SnScBa (P4/nmm, #129) by MACE-MPA-0 (machine-learned potential) -> elastic constant C44 16.76 GPa, Poisson's ratio (Hill average) 0.216, longitudinal speed of sound in a polycrystal 2.970 km/s, transverse speed of sound in a polycrystal 1.788 km/s, elastic Debye temperature 180.3 K